Calculated properties

Q: What does r2SCAN meta-GGA give for an O atom (neighbours Zn at 1.95 Å (which has 3 O), Zn at 2.09 Å (3 O), In at 2.15 Å (5 O), In at 2.18 Å (5 O); 2.77 Å from the defect) at an O vacancy holding one H (charge -1; as H on metal; the missing O was bonded to 1 In and 3 Zn; nearest metals Zn at 1.7 Å, In at 2.0 Å, Zn at 2.3 Å, Zn at 3.1 Å and Zn at 3.2 Å) in low-density a-InGaZnO<sub>4</sub> (ρ = 4.75 g/cm³) (remark: not checked against measurements; a learned potential made the glass; it may ionize in a larger cell; metals trap two of the electrons, and in HSE06 such forms are almost never as stable as charge +1; without the cell's charged background, about 0.2 eV higher per unit of positive charge; with the core hole its sign may differ)?
A: The O 1s binding energy shift in the initial-state approximation, relative to the O mean in the pristine film is 0.42 eV and the ΔE<sub>B</sub>(O 1s, initial state) with respect to the same site in the defect-free cell is 0.45 eV.